Calculated properties

r2SCAN+rVV10 gives C9H13ClN2O2 in No. 2 an electron effective mass me* along the a direction of 3.2 m_0.
DFT-r2SCAN gives CeI2O6F2 in No. 33 an electron effective mass me* along the a direction of 27 m_0.
DFT-r2SCAN predicts that In2TlIO8 in No. 65 has an electron effective mass me* along the a direction of 0.16 m_0, an electron mass parallel to the c-axis of 0.20 m_0 and a conduction-band effective mass along b of 0.24 m_0.
r2SCAN+U+rVV10 predicts that NiBiTlCl6 in No. 149 has a mn* parallel to the (001) plane of 10 m_0 and an electron mass parallel to the c-axis of 9.2 m_0.
DFT-r2SCAN gives zircon-type NbBO4 a mn* parallel to the (001) plane of 4.7 m_0 and an electron mass parallel to the c-axis of 5.2 m_0.
DFT-r2SCAN gives Ac3CmZr4O14 in No. 166 a mn* parallel to the (001) plane of 0.87 m_0 and an electron mass parallel to the c-axis of 1.0 m_0.
r2SCAN+rVV10 gives BeGeCl4 in Cmcm an electron effective mass me* along the a direction of 0.29 m_0, an electron mass parallel to the c-axis of 1.7 m_0 and a conduction-band effective mass along b of 8.2 m_0.
r2SCAN+rVV10 gives Sc2CaTe4 in No. 74 a conduction-band effective mass along b of 0.29 m_0, an electron effective mass me* along the a direction of 0.36 m_0 and an electron mass parallel to the c-axis of 2.0 m_0.